{"formula": "tetragonal CaPd2Si2Sr", "sg": "#99", "xc": "DFT-r2SCAN", "c-axis resistivity scaling figure of merit (ρ0λ) [10⁻¹⁶ Ω m²]": 37.69}
{"formula": "tetragonal Ca2CdSr", "sg": "#99", "xc": "DFT-r2SCAN", "c-axis resistivity scaling figure of merit (ρ0λ) [10⁻¹⁶ Ω m²]": 16.90}
{"formula": "hexagonal AsCaRu", "sg": "#187", "xc": "DFT-PBEsol", "c-axis resistivity scaling figure of merit (ρ0λ) [10⁻¹⁶ Ω m²]": 24.55}
{"formula": "trigonal Ga2GeRu2", "sg": "#164", "xc": "DFT-r2SCAN", "c-axis resistivity scaling figure of merit (ρ0λ) [10⁻¹⁶ Ω m²]": 14.17}